When a polar Pca2_1 ZrO2(111) slab between the (0001) faces of two ruthenium electrodes shorted together (6 cation planes thick, hcp Ru strained to fit the film, abrupt single-domain model, polarization counted from cubic fluorite, with 1 O removed for each outermost cation at its top interface, polarized away from the top interface) is calculated with PBEsol on r2SCAN+rVV10 geometries (remark: the same calculation in HSE06 missed its lab check), the electron Schottky barrier height with polarization pointing away from the interface is 1.19 eV, the electron SBH at the interface on the head side of the polarization vector is 1.53 eV, the hole barrier height for polarization directed away from the interface is 2.61 eV and the hole injection barrier at the electrode to which the polarization points is 2.26 eV.

We ran DFT (r2SCAN) on substitutional O on the Se site adjacent to substitutional Cl on the Se site in 2H-tungsten diselenide (2H polytype, at the measured lattice, charge +1, C3v symmetry, local vibrational mode: the 4th highest of 4, mostly of atoms other than the defect's O and Cl, in a phonon gap) and found that its largest single-atom fractional contribution to the mode kinetic energy among the 3 W neighbors 2.06 Å away from the O of the defect is 0.23, its squared amplitude of the normalized mass-weighted eigenvector on a W atom 2.06 Å from the defect O, 2nd largest of 3 such values is 0.22 and its mode KE fraction on one W at 2.06 Å from defect O (3rd highest of 3 values) is 0.20.

When substitutional Li on the Ga site adjacent to substitutional Ca on the Ga site in beta-gallium oxide in C2/m (charge -2, spin 1/2, on the Ga site with 4 O at a mean 1.84 Å and the Ga site with 6 O at a mean 2.00 Å, about C1 symmetry, nucleus: Li with 4 O at 1.84 to 1.95 Å, part of the defect, 1.95 Å from the atom with the most spin) is calculated with PBEsol on HSE06 geometries, the ⁷Li isotropic hyperfine coupling constant is -2.66 MHz, the anisotropic ⁷Li hyperfine constant b (A∥ = a + 2b) is 2.40 MHz, the ⁷Li quadrupole coupling constant (QCC) is -0.13 MHz and the spin density integrated over the atom's Voronoi cell is -0.001 electrons.

When an O atom (bonded to 2 Ga and 1 Zn; 2.11 Å from the defect) at an O vacancy (charge +2; the missing O was bonded to 1 Ga and 3 Zn; nearest metals Ga at 2.1 Å, Zn at 2.7 Å, Zn at 2.8 Å, Zn at 2.9 Å and Ga at 3.2 Å) in amorphous gallium zinc oxide with an atomic Ga:Zn ratio of 1:1 is calculated with DFT (r2SCAN) (remark: not checked against measurements; a learned potential made the glass; includes a lasting rearrangement of the glass; without the cell's charged background, about 0.2 eV higher per unit of positive charge; with the core hole its sign may differ), the initial-state chemical shift of the O 1s binding energy from its mean in the defect-free film is 0.41 eV and the initial-state O 1s core-level binding energy shift relative to the same atom in the defect-free structure is 0.51 eV.

We ran ωB97X-D3(BJ) on the gas-phase silylation Mo(CH2CHCH2)Cp(CO)2 + SiH2Cl2 → Mo(SiHCl2)Cp(CO)2 + CH3CHCH2 and found that its entropy of the singlet transition state relative to the separated reactants at 298 K and 1 bar is -167.6 J/(mol K) and its ΔZPVE from the separated reactants to the singlet TS is -2.7 kJ mol⁻¹.

We ran rev-vdW-DF2 on Al(N(CH3)2)(EtCp) adsorbed on Al-terminated Ni2Al3(10-11) and found that its shortest adsorbate-surface Al-Al bond length is 2.64 Å, its d(C_ads–Al_surf), shortest is 2.08 Å, its d(N_ads–Al_surf), shortest is 2.01 Å, its largest C-C bond length inside the adsorbate is 1.56 Å, its length of the Al–C bond in the adsorbed state is 1.99 Å and its length of the Al–N bond in the adsorbed state is 1.99 Å.

We ran harmonic transition-state theory on optB88-vdW//rev-vdW-DF2 on the cleavage of H2O* into OH* and H* on the (10-15) face of ruthenium predosed with 1.2 chd per square nanometre (1.69 nm² cell, chd: 1,3-cyclohexadiene) (remark: the same calculation in rev-vdW-DF2 missed its lab check on clean surfaces' barriers; any barrier to entering the layer is left out) and found that its base-10 logarithm of the reaction probability per incident gas molecule at 300 °C, if not blocked by the layer is -1.3.

We ran RPBE on rev-vdW-DF2 geometries on single Pb atom on freestanding 1H-NbS2 monolayer with an S divacancy formed by removing the top and bottom S atoms of one column (remark: the same calculation in r2SCAN+rVV10 missed its lab check) and found that its saddle-point energy for permeation relative to the free atom is -0.69 eV and its energy at the top of the pass-through path measured from the adatom state on the pristine monolayer is 2.65 eV.

When niobium nitride in Fm-3m ([111] tensile test at a constant confining pressure of 8 GPa, other stresses relaxed, stress and strain measured from the hydrostatically compressed state) is calculated with DFT (r2SCAN) (remark: in r2SCAN the structure is unstable, or nearly so, even before it's strained), the transverse strain ε⊥ orthogonal to [1-10] and the load under an applied tensile strain of 25% is -7.5 %, the transverse strain ε⊥ orthogonal to [1-10] and the load under an applied tensile strain of 27.5% is -7.8 %, the transverse strain ε⊥ orthogonal to [1-10] and the load under an applied tensile strain of 30% is -8.2 %, the transverse strain ε⊥ orthogonal to [1-10] and the load under an applied tensile strain of 32.5% is -8.5 %, the transverse strain ε⊥ orthogonal to [1-10] and the load under an applied tensile strain of 35% is -8.7 % and the transverse strain ε⊥ orthogonal to [1-10] and the load under an applied tensile strain of 37.5% is -8.8 %.

When substitutional Mo on the Ti site in rutile titanium dioxide in P4_2/mnm (charge +1, spin 1/2, about Cs symmetry, nucleus: Mo with 6 O at 1.79 to 2.09 Å, part of the defect and with the most spin) is calculated with hybrid DFT (HSE06) (remark: not checked against measurements; its structure isn't quite that of the measured centre), the CQ(⁹⁵Mo) is -5.74 MHz and the asymmetry parameter of the electric-field-gradient (EFG) tensor is 0.42.

We ran B3LYP-D4/C-PCM on the second intermediate of In-As bond breaking in the aqueous etching of InAs by HF (modeled with the In(OH)2(H2O)-AsH2 cluster) (1 further explicit water, etchant at 1 mol/L, a path on which the metal first binds the new group; at this point: with the bond whole and a new group other than water on the metal) and found that its In–As(leaving group) distance is 2.674 Å, its In–F bond distance (new bond) is 2.102 Å and its bond angle between the newly attached and departing groups is 95 °.

We ran DFT-PBEsol on a perovskite BaTiO3/BaSnO3 (111) superlattice (1 and 1 cation planes in turn, stress-free, space group Fm-3m, pseudocubic axes a ≤ b ≤ c) (remark: the same calculation in r2SCAN+rVV10 missed its lab check) and found that its soft-mode frequency along the a axis is 141 cm-1, its soft-mode wavenumber along b is 141 cm-1, its polar soft-mode frequency ωSM along c is 141 cm-1, its relative weight of the soft mode in the phonon part of the permittivity (E ∥ a) is 0.23, its fraction of the b-axis ionic permittivity due to the soft mode is 0.23 and its relative weight of the soft mode in the phonon part of the permittivity (E ∥ c) is 0.23.

We ran harmonic transition-state theory on rev-vdW-DF2 on CH3CH(CH2)NC(CH3)NCH(CH3)CH3* → CH3CH(CH2)NC(CH2)NCH(CH3)CH3* + H* on the Ni/Si-terminated NiSi(010) surface (lattice parameters b < a < c) (remark: this method missed its lab check on barriers) and found that its log10 kf(200 °C) in s⁻¹ is 6.7, its log10 kf(300 °C) in s⁻¹ is 7.8 and its log10 kf(400 °C) in s⁻¹ is 8.5.

We ran HSE06 on r2SCAN geometries on a Ga atom (with a share of the trapped electrons; neighbours O at 1.90, 1.94 and 1.99 Å; nearest metal Zn at 2.68 Å; 1.66 Å from the defect) at an O vacancy holding one H (charge -1; as H on metal; the missing O was bonded to 1 In, 1 Ga and 2 Zn; nearest metals Zn at 1.6 Å, Ga at 1.7 Å, Zn at 2.0 Å, In at 2.6 Å and Zn at 3.2 Å) in amorphous InGaZnO_x (In/Ga/Zn molar ratio 4/2/3) (remark: such values missed their lab check; a learned potential made the glass; it may ionize in a larger cell; metals trap two of the electrons, and in HSE06 such forms are almost never as stable as charge +1) and found that its C_Q(⁷¹Ga) is -16.4 MHz and its EFG tensor asymmetry is 0.72.

We ran PBE0-D3(BJ)/SMD//B3LYP-D4 on the aqueous cleavage of the Si-O bond of Si(OSiH3)(CH3)2-OSiH3 (a cluster model of a low-k organosilicate) by H2PO4⁻ (3 further explicit waters, etchant at 1 mol/L, associative path) (remark: this method missed its lab check) and found that its ΔGRC relative to isolated reactants (T = 25 °C) is 23.8 kJ mol⁻¹, its G(adduct intermediate) − G(separated reactants) at 25 °C is 80.8 kJ mol⁻¹, its G(TS2) − G(separated reactants) for Si–O bond breaking with H transfer at 25 °C is 83.7 kJ mol⁻¹ and its ΔG(separated reactants → product complex) at 25 °C is 16.3 kJ mol⁻¹.

When Ge/Pt(100) (single adatom) is calculated with transition-state theory on RPBE with r2SCAN+rVV10's prefactor (remark: the same calculation in r2SCAN+rVV10 missed its lab check on barriers), the rate constant k_hop(25 °C) per path, easiest direction is 0.0050 s⁻¹, the rate constant k_hop(100 °C) per path, easiest direction is 5.0 s⁻¹, the rate constant k_hop(250 °C) per path, easiest direction is 13000 s⁻¹ and the rate constant k_hop(400 °C) per path, easiest direction is 1e+06 s⁻¹.